Simulation summary

Calculations on Al₂Ga₂InYN₆ (C2) with SevenNet-l3i5+D3(BJ) (machine-learned potential) yield a formation energy per atom of -0.88 eV atom⁻¹.

Calculations on Sb₄O₂S₂TeSe (Cm) with r²SCAN (remark: doubtful: it includes the strain energy of another functional's geometry) yield a formation energy per atom of -0.64 eV atom⁻¹.

Calculations on MoRu₆ intermetallic (C2/m) with r2SCAN+SOC yield a formation energy per atom of 0.09 eV atom⁻¹.

Calculations on cesium sodium manganese hydride (Cs₂NaMnH₆) (P3̄m1) with HSE06 yield a formation energy per atom of -0.15 eV atom⁻¹.

With PET-OMat-S (machine-learned potential), we obtain for Au3AgCu2 (P4/mmm) a formation energy per atom of -0.07 eV atom⁻¹.

Calculations on Ti₂ZrHfS₄Se₄ (C2/m) with vdW-DF2 yield a formation energy per atom of -1.41 eV atom⁻¹.

With MACE-MPA-0 (machine-learned potential), we obtain for silver gold cadmium oxide (Ag₃AuCd₂O₈) (P1̄) a formation energy per atom of -0.48 eV atom⁻¹.

With r2SCAN-L, we obtain for Sn₄ZrS₂Se₈ (Cm) (remark: doubtful: it includes the strain energy of another functional's geometry) a formation energy per atom of -0.62 eV atom⁻¹.

With N12, we obtain for lithium lutetium sulfide (LiLuS₂) (I4₁/amd) (remark: doubtful: it includes the strain energy of another functional's geometry) a formation energy per atom of -1.69 eV atom⁻¹.

With HSE06, we obtain for CrLiGe₂O₆ (C2/c) a formation energy per atom of -1.96 eV atom⁻¹.

With PET-OMAD-S (machine-learned potential), we obtain for palladium platinum arsenide (PdPtAs₄) (P2₁/c) a formation energy per atom of -0.43 eV atom⁻¹.

Calculations on a free-standing 2D crystal of GeSeTe (P2₁/m) (1 layer thick) with rVV10 yield a formation energy per atom of 0.06 eV atom⁻¹.

Calculations on copper bismuth telluride (CuBiTe₃) (Cmc2₁) with HSE06 yield a formation energy per atom of -0.17 eV atom⁻¹.

With PBEsol, we obtain for Ta5W4Mo (P4/mmm) a formation energy per atom of -0.12 eV atom⁻¹.

Calculations on Mg₅In₂Sn₂ intermetallic (C2/m) with SOGGA (remark: doubtful: it includes the strain energy of another functional's geometry) yield a formation energy per atom of -0.11 eV atom⁻¹.

With HSE06, we obtain for MgNiIn intermetallic (Pnma) (remark: doubtful: it includes the strain energy of another functional's geometry) a formation energy per atom of -0.21 eV atom⁻¹.

With SevenNet-0 (machine-learned potential), we obtain for CaPdZnGa intermetallic (R3m) a formation energy per atom of -0.59 eV atom⁻¹.

With rev-vdW-DF2, we obtain for Al2SeS2 (Cc) (remark: doubtful: it includes the strain energy of another functional's geometry) a formation energy per atom of -1.08 eV atom⁻¹.

Calculations on Sn₄Pb₄S₂Te₅Se (P2/m) with PBEsol yield a formation energy per atom of -0.38 eV atom⁻¹.

Calculations on zirconium niobium nitride (Zr₃NbN₄) (R3̄m) with HSE06 (remark: doubtful: it includes the strain energy of another functional's geometry) yield a formation energy per atom of -1.65 eV atom⁻¹.

With MACE-MPA-0 (machine-learned potential), we obtain for EuCaPBr (P2/m) a formation energy per atom of -1.64 eV atom⁻¹.

With LDA, we obtain for a sheet of Ti2Te2P (R-3m) (1 layer) (remark: doubtful: it includes the strain energy of another functional's geometry) a formation energy per atom of -0.93 eV atom⁻¹.

With HSE06, we obtain for Sr4HfTi3O11 (Pm) (remark: doubtful: it includes the strain energy of another functional's geometry) a formation energy per atom of -3.17 eV atom⁻¹.

With PBEsol+D3(BJ), we obtain for Cu₂SiS₂Se (Imm2) (remark: doubtful: it includes the strain energy of another functional's geometry) a formation energy per atom of -0.42 eV atom⁻¹.